1. amorphous HfO2 with 6.7 OH per nm², reaction Hf(NMe2)4 → HfC8H24N4(H)* (in which the surface's O-H bond parts, with what it took from the surface in brackets; Hf(NMe2)4 = tetrakis(dimethylamido)hafnium) at a full inhibitor layer of FC6H4NH2 (bound by FC6H4NH2 + OH* → C6H5NF* + H2O; 3.3 per nm²), 1.19 nm² cell: HSE06-D3(BJ)//r2SCAN+rVV10 (remark: not checked against measurements; one patch of a glass that a learned potential made) ETS relative to the separated reactants -0.36 eV, activation energy Ea referenced to the adsorbed state 0.50 eV, reaction energy to the adsorbed products, relative to the separated reactants -0.71 eV
2. clean TiN(100) surface, reaction [CH3O]* + Mo(CO)6 → [CH3O]Mo(CO)5* + CO at a full inhibitor layer of trimethoxy(phenyl)silane (bound by SiPh(OMe)3 → SiC8H11O2* + CH3O*; 1.1 per nm²), cell footprint 1.78 nm²: optB88-vdW//r2SCAN+rVV10 (remark: not checked against measurements; an unconfirmed saddle) ETS relative to the separated reactants 0.49 eV, activation energy Ea referenced to the adsorbed state 1.64 eV
3. bare Cu(111) slab, reaction [C5H7O2]* + HfCp(OMe)3 → OMe* + [C5H7O2]Hf(C5H5)(OMe)2* (HfCp(OMe)3 = (cyclopentadienyl)trimethoxohafnium) at a full inhibitor layer of acetylacetone (enol) (bound by Hacac → C5H7O2* + ½ H2; 2.7 per nm²), cell footprint 1.48 nm²: rev-vdW-DF2//r2SCAN+rVV10 (remark: not checked against measurements; a higher saddle may lie on the way; an unconfirmed saddle) ETS relative to the separated reactants 0.48 eV, activation energy Ea referenced to the adsorbed state 0.93 eV
4. bare W(110) slab, reaction MoO2(acac)2 → C10H13MoO6* + H* (by C-H scission; MoO2(acac)2 = bis(acetylacetonato)dioxomolybdenum) at a full inhibitor layer of aniline (bound by aniline → C6H6N* + ½ H2; 2.7 per nm²), cell footprint 1.48 nm²: optB88-vdW//r2SCAN+rVV10 (remark: not checked against measurements) ETS relative to the separated reactants -0.57 eV, activation energy Ea referenced to the adsorbed state 2.10 eV, change in transition-state energy on inhibition, inhibited minus uninhibited, most favourable site on each surface 4.61 eV
5. bare Ru(0001) slab, reaction [C7H7N]H* + Hf(NMe2)4 → [C7H7N]Hf(NMe2)3* + HNMe2 (Hf(NMe2)4 = tetrakis(dimethylamido)hafnium) at a full inhibitor layer of p-toluidine (bound by toluidine → C7H8N* + ½ H2; 1.9 per nm²), cell footprint 1.57 nm²: optB88-vdW//r2SCAN+rVV10 (remark: not checked against measurements) ETS relative to the separated reactants -0.04 eV, activation energy Ea referenced to the adsorbed state 0.97 eV, reaction energy to the adsorbed products, relative to the separated reactants -0.61 eV, overall energy change of reaction from isolated reactants to isolated products -0.52 eV
6. methylated amorphous SiO2 (a model of SiOCH), with 2.8 Si-CH3 and 1.4 OH per nm², carrying the product of O-H* + CoCp(CO)2 → O-Co(CO)2* + CpH, reaction Co(CO)2* + H2 → CoH(CO)2* + H* (with that H on an atom that held the fragment), 1.45 nm² cell: ωB97M-V//r2SCAN+rVV10 (remark: not checked against measurements; a structure isn't fully relaxed; one patch of a glass that a learned potential made; the slab may have a lower form) ETS relative to the separated reactants 0.26 eV, reaction energy to the adsorbed products, relative to the separated reactants -0.22 eV
7. bare Mo(110), reaction Si(NCO)4 → Si(NCO)3* + NCO* at a full inhibitor layer of aniline (bound by aniline → C6H6N* + ½ H2; 2.6 per nm²), less one molecule per cell,, 1.54 nm² cell: r2SCAN+rVV10 (remark: not checked against measurements) ETS relative to the separated reactants -3.05 eV, change in transition-state energy on inhibition, inhibited minus uninhibited, most favourable site on each surface 1.15 eV, reaction energy to the adsorbed products, relative to the separated reactants -3.16 eV